DFT results

Q: What does PBE give for a neutral vacancy on the cobalt sublattice (VCo) in shandite-type Co3Sn2S2 (28-atom supercell, elemental reference states)?
A: The formation energy E_f is 0.52 eV.

Q: What does r2SCAN give for a neutral N vacancy (site 2 of 2) in delta-MoN (P63mc) (32-atom cell, Mo-rich)?
A: The formation energy E_f is 1.26 eV.

Q: What does PBE give for neutral phosphorus on the aluminum site (PAl) (site 2 of 5) in ordered AlP0.8As0.2 (#160) (70-atom supercell, elemental reference states)?
A: The formation energy E_f is 2.70 eV.

Task: estimate the SevenNet-l3i5 (machine-learned potential) result for a neutral As-on-Zr antisite in TiP-type ZrAs (P63/mmc) (32-atom cell, Zr-rich).
Answer: formation energy E_f 5.34 eV

Task: estimate the LDA result for neutral selenium on the molybdenum site (SeMo) in 2H-molybdenum(IV) selenide (supercell size: 24 atoms, chemical potential limit: Mo-rich) (remark: doubtful: it includes the strain energy of another functional's geometry).
Answer: formation energy E_f 6.27 eV

Q: What does r2SCAN+D3(BJ) give for a neutral vacancy on the oxygen sublattice (VO) (4-fold site) in ordered Sn0.5Si0.5O2 (#65) (24-atom supercell, elemental reference states) (remark: doubtful: it includes the strain energy of another functional's geometry)?
A: The formation energy E_f is 4.21 eV.

Q: What does rVV10 give for a neutral Sn-on-Ge antisite (site 1 of 4) in SnGe4SeTe4 (Cm) (30-atom cell, from the pure elements)?
A: The formation energy E_f is -0.32 eV.

Q: What does PET-OMAD-S+D3(BJ) (machine-learned potential) give for neutral germanium on the magnesium site (GeMg) in MgCdGe2As4 (#82) (32-atom supercell, elemental reference states)?
A: The formation energy E_f is 1.55 eV.